Calculated properties

[rev-vdW-DF2] (CH3)3CNH2 on the (0001) surface of ruthenium precovered with 5.9 chlorine atoms per nm², lateral cell area: 1.02 nm² (remark: this method missed its lab check on clean surfaces): adsorption energy (negative if bound) = -1.29 eV, change in adsorption energy from the clean surface (positive if weaker) = 0.15 eV
[r²SCAN+rVV10] Pt(MeCp)Me3 adsorbed on GaN(0001), with OH on three in four of the top Ga atoms and H2O on the rest, molecular adsorbate, areal density 0.95 nm⁻² (remark: not checked against measurements; the slab has an unscreened polarization field; the surface is metastable, as it has a lower form): adsorption energy (negative if bound) = -0.66 eV
[rev-vdW-DF2] SiH2I2/ScSi(010) (Sc/Si-terminated, axis convention c < a < b) (remark: this method missed its lab check; an adsorbate has partly split; some starts fell apart, so it may be short-lived): adsorption energy (negative if bound) = -3.23 eV, formation energy (against HI(g), SiH4(g) and H2(g)) = -4.57 eV
[HSE06-D3//r²SCAN+rVV10] MoCl5 adsorbed on the hydroxylated monoclinic HfO2 (001) surface (7.6 bridging OH/nm²), molecular adsorbate, areal density 0.95 nm⁻² (remark: not checked against measurements; at best metastable, as a reacted form is lower in r2SCAN+rVV10): adsorption energy (negative if bound) = -2.32 eV
[RPBE//rev-vdW-DF2] CHCNH2 adsorbed on Co/Si-terminated CoSi2(110) (remark: the same calculation in rev-vdW-DF2 missed its lab check): adsorption energy (negative if bound) = -2.12 eV, formation energy (against CH4(g), NH3(g) and H2(g)) = 3.14 eV
[RPBE//rev-vdW-DF2] CH3CH2OH on Rh(111) in the presence of preadsorbed acac (1.9 ligands/nm²), 1.57 nm² cell, acac: acetylacetonate (remark: the same calculation in rev-vdW-DF2 missed its lab check on clean surfaces): adsorption energy (negative if bound) = 0.15 eV
[r²SCAN+rVV10//rev-vdW-DF2] SiH4 on Si-terminated tetragonal WSi2(112) in the presence of preadsorbed chlorine (8.0 × 10¹⁴ atoms/cm²), lateral cell area: 1.24 nm² (remark: the same calculation in rev-vdW-DF2 missed its lab check on clean surfaces; the surface itself rearranges; the layer rearranges into a lower form than its reference; may include a further rebuilding of the surface): adsorption energy (negative if bound) = -0.24 eV, change in adsorption energy from the clean surface (positive if weaker) = -0.01 eV
[rev-vdW-DF2] SiI3OCH3 on Si-terminated NbSi2(10-12) with 11.7 O atoms per nm² preadsorbed, lateral cell area: 1.53 nm² (remark: this method missed its lab check on clean surfaces; the surface itself rearranges; the layer has a lower arrangement that the search missed; may include a further rebuilding of the surface): adsorption energy (negative if bound) = -0.81 eV
[RPBE//rev-vdW-DF2] TiCpCl3 adsorbed on Al-terminated Al3Ti(110) precovered with 17.1 H per nm², lateral cell area: 1.4 nm² (remark: the same calculation in rev-vdW-DF2 missed its lab check on clean surfaces; the layer rearranges into a higher form than its reference, and a lower one may exist; the search may have missed a lower arrangement of the layer): adsorption energy (negative if bound) = 0.26 eV, change in adsorption energy from the clean surface (positive if weaker) = 0.36 eV
[RPBE//rev-vdW-DF2] CH3OH_ad on the iridium (111) facet already bearing Cp ligands at a surface density of 1.9 nm⁻², lateral cell area: 1.61 nm² (remark: the same calculation in rev-vdW-DF2 missed its lab check on clean surfaces; the layer has a lower arrangement that the search missed): adsorption energy (negative if bound) = -0.02 eV
[vdW-DF2] NbCl5 on NH-covered TiN(111) (θ = 1 ML NH, next-layer N sites), molecular adsorbate, areal density 1.08 nm⁻² (remark: not checked against measurements; an idealized termination): adsorption energy (negative if bound) = -1.46 eV
[RPBE-D3//r²SCAN+rVV10] BCl3 adsorbed on β-Si3N4(0001) with 6.0 Cl and 6.0 NH per nm², coverage 0.67 per nm², intact (remark: not checked against measurements): adsorption energy (negative if bound) = -0.25 eV
[RPBE-D3//r²SCAN+rVV10] iPrOH adsorbed on α-cristobalite SiO2(101) with 4.9 F per nm², molecular adsorbate, areal density 0.61 nm⁻² (remark: not checked against measurements): adsorption energy (negative if bound) = -0.41 eV
[r²SCAN+rVV10] SiMe3Cl adsorbed on AlN(10-10), with one F on each top Al and one H on each top N, molecular adsorbate, areal density 1.08 nm⁻² (remark: not checked against measurements): adsorption energy (negative if bound) = -0.60 eV
[r²SCAN+rVV10] ZnEt2 adsorbed on bare Ag(111), coverage 0.87 per nm², intact (remark: this method missed its lab check): adsorption energy (negative if bound) = -0.99 eV
[RPBE-D3//r²SCAN+rVV10] trisilylamine adsorbed on hydroxylated wurtzite ZnO(0001), with 5.6 bridging OH per nm², coverage 0.92 per nm², intact (remark: not checked against measurements; the slab has an unscreened polarization field; at best metastable, as a reacted form is lower in r2SCAN+rVV10; a bond of the surface opens): adsorption energy (negative if bound) = -1.53 eV
[HSE06-D3//r²SCAN+rVV10] Pt(MeCp)Me3 adsorbed on fluorinated bixbyite Y2O3(111), with 3.1 bridging F per nm², coverage 0.52 per nm², intact (remark: not checked against measurements): adsorption energy (negative if bound) = -1.41 eV
[optB88-vdW//rev-vdW-DF2] atomic Cl coadsorbed with a pre-existing Ni adlayer (15.6 atoms nm⁻²) on Si-terminated NiSi2(111), lateral cell area: 1.15 nm² (remark: the same calculation in rev-vdW-DF2 missed its lab check on clean surfaces): adsorption energy (negative if bound) = -3.19 eV, change in adsorption energy from the clean surface (positive if weaker) = 0.38 eV
[r²SCAN+rVV10] hexafluorobutadiene adsorbed on fluorinated anatase TiO2(101), with 5.2 terminal F and 5.2 bridging F per nm², coverage 0.86 per nm², intact (remark: not checked against measurements; the gap nearly closes, so it's sensitive to the cell and method): adsorption energy (negative if bound) = -0.45 eV
[r²SCAN+rVV10//rev-vdW-DF2] TiI4 on γ-TiAl(110), Al-terminated, precovered with I (6.6 nm⁻²), lateral cell area: 1.37 nm² (remark: the same calculation in rev-vdW-DF2 missed its lab check on clean surfaces; the surface itself rearranges; may include a further rebuilding of the surface; the slab's lower magnetic state isn't used): adsorption energy (negative if bound) = -0.58 eV
[RPBE//rev-vdW-DF2] SiCl2 on Ru/Si-terminated CsCl-type RuSi(110) precovered with 14.4 Si atoms per square nanometre, lateral cell area: 0.97 nm² (remark: the same calculation in rev-vdW-DF2 missed its lab check on clean surfaces; the surface itself rearranges): adsorption energy (negative if bound) = -1.03 eV, change in adsorption energy from the clean surface (positive if weaker) = 0.79 eV
[r²SCAN+rVV10] EtOH adsorbed on Ge(100)-(2×1), with one SH and one H on each dimer, and every SH on the same side of the row, molecular adsorbate, areal density 0.78 nm⁻² (remark: not checked against measurements): adsorption energy (negative if bound) = -0.56 eV
[rev-vdW-DF2] atomic I adsorbed on Si-terminated Mo3Si(110) precovered with 5.9 I per nm², 1.35 nm² cell (remark: this method missed its lab check on clean surfaces): adsorption energy (negative if bound) = -1.31 eV, change in adsorption energy from the clean surface (positive if weaker) = 1.25 eV
[r²SCAN+rVV10//rev-vdW-DF2] Si2Cl6 on Si-terminated TaSi2(10-12) with a preadsorbed N(CH3)2 density of 2.6 × 10¹⁴ cm⁻², lateral cell area: 1.53 nm² (remark: the same calculation in rev-vdW-DF2 missed its lab check on clean surfaces): adsorption energy (negative if bound) = -0.68 eV, change in adsorption energy from the clean surface (positive if weaker) = -0.14 eV